DFT results

The reaction Al-O + H2O → Al-OH + H-O of one molecule with one Al-O bond in amorphous phase of HfAl2O5 (one scissile bond (1.71 Å, chosen for a low TS), attacked Al center bound to 4 O, leaving-group O to 2 Al and 1 Hf at 123° and 128° to the scissile bond) was studied in r²SCAN+rVV10 (remark: a learned potential made the glass; other bonds change too), where its ZPE correction to the energy of the reactant complex (relative to the isolated molecule and pristine glass) equals 0.11 eV.